LaAs2 in P21/c, (010) surface, 10.2 Å film; rev-vdW-DF2 (remark: doubtful: it includes the strain energy of another functional's geometry); surface energy γ 0.95 J/m²
Zn3Ti(0001) surface in P6_3/mmc, no. 194, film 10.7 angstroms in thickness; MS0 (remark: doubtful: it includes the strain energy of another functional's geometry); surface energy γ 1.56 J/m²
MoW2ZrN2(110) surface in P4mm, no. 99, film 4.3 angstroms in thickness; PET-MAD-S 1.6 (machine-learned potential); surface energy γ 1.90 J/m²
Mo3N2 in R-3c, (10-11) surface, 8.3 Å film; hybrid DFT (HSE06) (remark: doubtful: it includes the strain energy of another functional's geometry); surface energy γ 2.31 J/m²
Al4NiRh2(0001) surface in R-3m, no. 166, film 13.3 angstroms in thickness; DFT-PBEsol; surface energy γ 1.64 J/m²
BeNaSb(11-20) surface in P6_3/mmc, no. 194, film 6.2 angstroms in thickness; DFT (r2SCAN); surface energy γ 0.77 J/m²
ordered CdS0.2Te0.8(010) surface in Cm, no. 8, film 9.0 angstroms in thickness; PET-OMat-S+D3(BJ) (machine-learned potential); surface energy γ 0.37 J/m²
Sb3Te2 in R-3m, (10-11) surface, 10.9 Å film; PET-OMat-S (machine-learned potential); surface energy γ 0.27 J/m²